DFT results

Task: estimate the r²SCAN+U result for Co2P2O7 in P2_1/c.
Answer: max. atomic moment 2.62 Bohr magnetons, net magnetization 0.00 T and ferromagnetic stabilization energy relative to the lowest competing magnetic order -3 meV per magnetic atom

Q: What does HSE06 hybrid DFT give for the magnesium molybdenum oxide MgMo2O4 in Fd-3m?
A: The max. atomic moment is 1.58 Bohr magnetons and the net magnetization is 0.00 T.

Task: estimate the r2SCAN meta-GGA result for the titanium niobium oxide Ti2NbO6 in Cmmm.
Answer: max. atomic moment 0.45 Bohr magnetons, net magnetization 0.06 T, absolute value of the spin polarization at E_F 88 % and ferromagnetic stabilization energy relative to the lowest competing magnetic order -10 meV per magnetic atom

Q: What does r2SCAN meta-GGA give for Co8Ni23Pd intermetallic in P4/mmm (remark: the magnetic order is undecided)?
A: The max. atomic moment is 2.04 Bohr magnetons, the net magnetization is 1.11 T, the absolute value of the spin polarization at E_F is 69 % and the ferromagnetic stabilization energy relative to the lowest competing magnetic order is 39 meV per magnetic atom.

Q: What does r2SCAN meta-GGA give for the indium vanadium nitride In31VN32 in Pm-3m (remark: the magnetic order is undecided)?
A: The max. atomic moment is 1.65 Bohr magnetons, the net magnetization is 0.03 T, the absolute value of the spin polarization at E_F is 79 % and the ferromagnetic stabilization energy relative to the lowest competing magnetic order is 0.0 meV per magnetic atom.

Task: estimate the HSE06+D3 result for the indium chromium telluride In2CrTe4 in C2/m (remark: the magnetic order is undecided).
Answer: max. atomic moment 3.66 Bohr magnetons, net magnetization 0.00 T and ferromagnetic stabilization energy relative to the lowest competing magnetic order -78 meV per magnetic atom

Q: What does r2SCAN meta-GGA give for Dy2Co2In intermetallic in Cmmm (remark: 4f moments left out)?
A: The max. atomic moment is 1.52 Bohr magnetons, the net magnetization is 0.00 T, the absolute value of the spin polarization at E_F is 0.00 % and the ferromagnetic stabilization energy relative to the lowest competing magnetic order is -29 meV per magnetic atom.

Q: What does r2SCAN meta-GGA give for the iron oxide Fe4O5 in Cmcm (remark: the magnetic order is undecided)?
A: The max. atomic moment is 3.68 Bohr magnetons, the net magnetization is 0.58 T, the absolute value of the spin polarization at E_F is 24 % and the ferromagnetic stabilization energy relative to the lowest competing magnetic order is -96 meV per magnetic atom.